compound & symmetry & functional & total magnetic moment per atom [μB/atom] \\
\hline
Na2 Ni1 O8 Se2 & P-1 & r²SCAN+U & 0.15 \\
Ga3 Sn1 Ti12 & Pmmm & r2SCAN & 0.00 \\
IrPd2Pt & P4mm & r2SCAN & 0.21 \\
Ca3 O12 V5 & C2/c & r²SCAN+U & 0.35 \\